glassy LaScO3 / r2SCAN+rVV10 (remark: a learned potential made the glass) / mean Born charge (La): 4.12 e / mean Born charge (O): -2.58 e / mean Born charge (Sc): 3.63 e
glassy SiZrON (33.9 at.% Si, 3.8 at.% Zr, 36.1 at.% O and 26.2 at.% N) / r2SCAN+rVV10 (remark: a learned potential made the glass) / mean Born charge (N): -2.27 e / mean Born charge (O): -1.91 e / mean Born charge (Si): 3.29 e / mean Born charge (Zr): 4.40 e
glassy Si0.585N0.415:H (35 at.% H, 2.098 g/cm3) / r2SCAN+rVV10 (remark: a learned potential made the glass) / mean Born charge (H): -0.44 e / mean Born charge (N): -2.52 e / mean Born charge (Si): 2.20 e
glassy Se-Sb-Ge (25 at.% Sb and 19 at.% Ge, balance Se) / r2SCAN+rVV10 (remark: a learned potential made the glass) / mean Born charge (Ge): 2.34 e / mean Born charge (Sb): 2.56 e / mean Born charge (Se): -1.90 e
glassy Se-Ga-Sb (28 at.% Ga and 12 at.% Sb, balance Se) / r2SCAN+rVV10 (remark: a learned potential made the glass) / mean Born charge (Ga): 2.50 e / mean Born charge (Sb): 3.07 e / mean Born charge (Se): -1.79 e
amorphous Ta56Ti37Nb7 oxide / r2SCAN+rVV10 (remark: a learned potential made the glass) / mean Born charge (Nb): 6.09 e / mean Born charge (O): -2.55 e / mean Born charge (Ta): 6.35 e / mean Born charge (Ti): 5.05 e
glassy Ti-Zr-O (cation ratio Ti:Zr = 62:38) / r2SCAN+rVV10 (remark: a learned potential made the glass) / mean Born charge (O): -2.65 e / mean Born charge (Ti): 5.16 e / mean Born charge (Zr): 5.53 e
glassy zirconium aluminum oxide (Al/(Zr+Al) = 0.3) / r2SCAN+rVV10 (remark: a learned potential made the glass) / mean Born charge (Al): 3.02 e / mean Born charge (O): -2.39 e / mean Born charge (Zr): 5.01 e
amorphous Ta42Te58 oxide / r2SCAN+rVV10 (remark: a learned potential made the glass) / mean Born charge (O): -2.39 e / mean Born charge (Ta): 6.46 e / mean Born charge (Te): 4.33 e
glassy hafnium zirconium yttrium scandium oxide (Zr/(Hf+Zr+Y+Sc) = 0.28, Y/(Hf+Zr+Y+Sc) = 0.2, Sc/(Hf+Zr+Y+Sc) = 0.16) / r2SCAN+rVV10 (remark: a learned potential made the glass) / mean Born charge (Hf): 4.92 e / mean Born charge (O): -2.50 e / mean Born charge (Sc): 3.77 e / mean Born charge (Y): 3.89 e / mean Born charge (Zr): 5.04 e
amorphous Hf70La23Y7 oxynitride with 43% N / r2SCAN+rVV10 (remark: a learned potential made the glass) / mean Born charge (Hf): 4.59 e / mean Born charge (La): 4.29 e / mean Born charge (N): -3.24 e / mean Born charge (O): -2.72 e / mean Born charge (Y): 3.84 e
glassy aluminum lutetium hafnium oxide (Lu/(Al+Lu+Hf) = 0.38, Hf/(Al+Lu+Hf) = 0.16) / r2SCAN+rVV10 (remark: a learned potential made the glass) / mean Born charge (Al): 2.78 e / mean Born charge (Hf): 4.58 e / mean Born charge (Lu): 3.56 e / mean Born charge (O): -2.14 e
glassy B0.708N0.292:H (28 at.% H, 2.017 g/cm3) / r2SCAN+rVV10 (remark: a learned potential made the glass) / mean Born charge (B): 0.86 e / mean Born charge (H): -0.06 e / mean Born charge (N): -2.05 e
glassy zinc indium tungsten oxide (In/(Zn+In+W) = 0.31, W/(Zn+In+W) = 0.19) / r2SCAN+rVV10 (remark: a learned potential made the glass) / mean Born charge (In): 3.39 e / mean Born charge (O): -2.04 e / mean Born charge (W): 5.25 e / mean Born charge (Zn): 2.19 e
glassy aluminum niobium oxide (Al0.84Nb0.16O1.66) / r2SCAN+rVV10 (remark: a learned potential made the glass) / mean Born charge (Al): 2.93 e / mean Born charge (Nb): 5.08 e / mean Born charge (O): -1.98 e
glassy Zr₀.₅₃Hf₀.₄La₀.₀₇O₀.₇₉N₀.₇₉ / r2SCAN+rVV10 (remark: a learned potential made the glass) / mean Born charge (Hf): 4.87 e / mean Born charge (La): 4.43 e / mean Born charge (N): -3.45 e / mean Born charge (O): -2.82 e / mean Born charge (Zr): 5.06 e
glassy Se-Ge-Te (24 at.% Ge and 21 at.% Te, balance Se) / r2SCAN+rVV10 (remark: a learned potential made the glass) / mean Born charge (Ge): 2.42 e / mean Born charge (Se): -1.15 e / mean Born charge (Te): 0.23 e
glassy Ge-Te-Se-Sb (28 at.% Te, 25 at.% Se and 19 at.% Sb, balance Ge) / r2SCAN+rVV10 (remark: a learned potential made the glass) / mean Born charge (Ge): 2.19 e / mean Born charge (Sb): 2.66 e / mean Born charge (Se): -2.31 e / mean Born charge (Te): -1.98 e
glassy aluminum tantalum hafnium lanthanum oxide (Ta/(Al+Ta+Hf+La) = 0.26, Hf/(Al+Ta+Hf+La) = 0.23, La/(Al+Ta+Hf+La) = 0.2) / r2SCAN+rVV10 (remark: a learned potential made the glass) / mean Born charge (Al): 2.97 e / mean Born charge (Hf): 4.79 e / mean Born charge (La): 4.21 e / mean Born charge (O): -2.27 e / mean Born charge (Ta): 5.34 e
glassy Hf₀.₃₉Zr₀.₃₆La₀.₂₅O₀.₉₄N₀.₆₂ / r2SCAN+rVV10 (remark: a learned potential made the glass) / mean Born charge (Hf): 4.72 e / mean Born charge (La): 4.34 e / mean Born charge (N): -3.33 e / mean Born charge (O): -2.74 e / mean Born charge (Zr): 4.82 e
glassy IGZO (In:Ga:Zn = 56:24:20) / r2SCAN+rVV10 (remark: a learned potential made the glass) / mean Born charge (Ga): 2.96 e / mean Born charge (In): 3.21 e / mean Born charge (O): -2.09 e / mean Born charge (Zn): 2.12 e
amorphous Ti37La36Hf27 oxide / r2SCAN+rVV10 (remark: a learned potential made the glass) / mean Born charge (Hf): 5.04 e / mean Born charge (La): 4.29 e / mean Born charge (O): -2.53 e / mean Born charge (Ti): 4.60 e
glassy Se-Ge-As-Sb (28 at.% Ge, 26 at.% As and 15 at.% Sb, balance Se) / r2SCAN+rVV10 (remark: a learned potential made the glass) / mean Born charge (As): -0.52 e / mean Born charge (Ge): 1.82 e / mean Born charge (Sb): 1.72 e / mean Born charge (Se): -2.09 e
glassy ZrBaON (28.4 at.% Zr, 9.5 at.% Ba, 54.1 at.% O and 8.1 at.% N) / r2SCAN+rVV10 (remark: a learned potential made the glass) / mean Born charge (Ba): 2.84 e / mean Born charge (N): -3.13 e / mean Born charge (O): -2.56 e / mean Born charge (Zr): 4.82 e